DFT results

| Compound | Case | Theory | Remark | Result |
|---|---|---|---|---|
| bcc Mo(110) / Pnma Ru2Si(010) junction | listed bottom to top, common cell with 11:2 surface unit cells, peak strain 0.4%, successive crystals' close-packed directions rotated 6° | r²SCAN | an idealized interface | interlayer distance, lower Mo to upper Ru2Si 2.23 angstrom; d_min(Mo–Si) across the lower Mo/upper Ru2Si interface 2.49 angstrom; d_min(Mo–Ru) across the lower Mo/upper Ru2Si interface 2.44 angstrom |
| the fcc Cu(111) / 4 atomic planes of rock-salt TaN(001) / fcc Cu(111) junction | listed from the bottom up, matched at 5:3:5 surface cells, strained by up to 2.8%, each crystal's close-packed rows turned from the last one's by 14° then 14°, the two leads aligned | r²SCAN | an idealized interface | spacing between the last plane of the lower Cu and the terminal TaN plane 2.55 angstrom; d_min(Cu-N) between the bottom Cu and the TaN 3.00 angstrom; d_min(Cu-Ta) between the bottom Cu and the TaN 2.58 angstrom |
| rock-salt TiN(001) / CsCl-type RuAl(110) junction | listed bottom to top, common cell with 4:3 surface unit cells, peak strain 2.9%, successive crystals' close-packed directions rotated 11° | r²SCAN | an idealized interface | interlayer spacing (between the lower TiN and the upper RuAl) 2.37 Å; shortest N–Al bond length across the TiN(bottom)/RuAl(top) interface 2.39 angstrom; shortest N–Ru bond length across the TiN(bottom)/RuAl(top) interface 2.16 angstrom; shortest Ti–Al bond length across the TiN(bottom)/RuAl(top) interface 2.80 angstrom; shortest Ti–Ru bond length across the TiN(bottom)/RuAl(top) interface 2.26 angstrom |
| C40 VSi2(0001) / 7 atomic planes of Ta-terminated rock-salt TaN(111) / C40 VSi2(0001) junction | stack listed bottom to top, 3:7:3 surface unit cells, maximum strain 3.1%, twist between close-packed rows of successive crystals 18° then 18° | r²SCAN | an idealized interface | interfacial separation between TaN and the overlying VSi2 2.26 angstrom; smallest nitrogen-silicon distance between the TaN and the upper VSi2 3.59 angstrom; smallest nitrogen-vanadium distance between the TaN and the upper VSi2 3.67 angstrom; smallest tantalum-silicon distance between the TaN and the upper VSi2 2.46 angstrom; smallest tantalum-vanadium distance between the TaN and the upper VSi2 2.56 angstrom |